{"formula": "D0a TaNi3(100) surface", "case": "4.3 Å film", "xc": "DFT (PBE)", "mean nearest-neighbor separation [Å]": 2.455, "slab thickness between the outermost nuclei [Å]": 2.230, "closest atom–atom distance [Å]": 2.452}
{"formula": "GeSSe", "sg": "P2/m", "case": "freestanding sheet, 3 layers", "xc": "PBE+D3(BJ)", "mean nearest-neighbor separation [Å]": 2.473, "out-of-plane distance between the outermost atoms [Å]": 14.85, "mean layer spacing [Å]": 5.883}
{"formula": "LaAlGe(110) surface", "sg": "I4_1md", "case": "7.7 Å film", "xc": "DFT (PBE)", "mean nearest-neighbor separation [Å]": 2.716, "slab thickness between the outermost nuclei [Å]": 6.110, "closest atom–atom distance [Å]": 2.483}
{"formula": "chalcopyrite CuInSe2(110) surface", "sg": "I-42d", "case": "4.2 Å film", "xc": "DFT (PBE)", "mean nearest-neighbor separation [Å]": 2.463, "slab thickness between the outermost nuclei [Å]": 2.724, "closest atom–atom distance [Å]": 2.355}
{"formula": "CoCuGe2(100) surface", "sg": "Pmn2_1", "case": "7.0 Å film", "xc": "DFT (PBEsol)", "mean nearest-neighbor separation [Å]": 2.320, "slab thickness between the outermost nuclei [Å]": 5.261, "closest atom–atom distance [Å]": 2.277}
{"formula": "ordered PbS0.25Se0.25Te0.5(010) surface", "sg": "C2/m", "case": "8.8 Å film", "xc": "DFT (PBEsol)", "mean nearest-neighbor separation [Å]": 2.858, "slab thickness between the outermost nuclei [Å]": 6.870, "closest atom–atom distance [Å]": 2.735}
{"formula": "CaAg(100) surface", "sg": "Cmcm", "case": "8.1 Å film", "xc": "DFT (PBEsol)", "mean nearest-neighbor separation [Å]": 2.917, "slab thickness between the outermost nuclei [Å]": 5.895, "closest atom–atom distance [Å]": 2.771}
{"formula": "Nb4CN2", "sg": "I4/mmm", "case": "(100) surface, 4.4 Å film", "xc": "DFT (PBE)", "mean nearest-neighbor separation [Å]": 2.154, "slab thickness between the outermost nuclei [Å]": 2.687, "closest atom–atom distance [Å]": 2.118}
{"formula": "RhCo2", "sg": "P-3m1", "case": "(10-10) surface, 9.0 Å film", "xc": "DFT (PBE)", "mean nearest-neighbor separation [Å]": 2.445, "slab thickness between the outermost nuclei [Å]": 7.713, "closest atom–atom distance [Å]": 2.353}
{"formula": "rock-salt SnSe(110) surface", "sg": "Fm-3m", "case": "4.2 Å film", "xc": "DFT (PBEsol)", "mean nearest-neighbor separation [Å]": 2.746, "slab thickness between the outermost nuclei [Å]": 2.090, "closest atom–atom distance [Å]": 2.746}
{"formula": "TiGeO4", "sg": "Pmn21", "case": "(100) surface, 4.4 Å film", "xc": "DFT (PBEsol)", "mean nearest-neighbor separation [Å]": 1.768, "slab thickness between the outermost nuclei [Å]": 4.793, "closest atom–atom distance [Å]": 1.653}
{"formula": "α-WSi2(001) surface", "case": "11.7 Å film", "xc": "DFT (PBE)", "mean nearest-neighbor separation [Å]": 2.574, "slab thickness between the outermost nuclei [Å]": 10.35, "closest atom–atom distance [Å]": 2.547}
{"formula": "Ta3CN2(010) surface", "sg": "Ama2", "case": "4.5 Å film", "xc": "DFT (PBEsol)", "mean nearest-neighbor separation [Å]": 1.999, "slab thickness between the outermost nuclei [Å]": 3.517, "closest atom–atom distance [Å]": 1.983}
{"formula": "Mg2ZnO3", "sg": "C2/m", "case": "(001) surface, 11.3 Å film", "xc": "DFT (PBEsol)", "mean nearest-neighbor separation [Å]": 2.039, "slab thickness between the outermost nuclei [Å]": 10.35, "closest atom–atom distance [Å]": 1.957}
{"formula": "CaCoNiAs2(100) surface", "sg": "I-4m2", "case": "4.0 Å film", "xc": "DFT (PBEsol)", "mean nearest-neighbor separation [Å]": 2.328, "slab thickness between the outermost nuclei [Å]": 3.091, "closest atom–atom distance [Å]": 2.221}
{"formula": "ordered Sc0.6In0.4N(100) surface", "sg": "C2/m", "case": "13.8 Å film", "xc": "DFT (PBEsol)", "mean nearest-neighbor separation [Å]": 2.178, "slab thickness between the outermost nuclei [Å]": 12.66, "closest atom–atom distance [Å]": 1.997}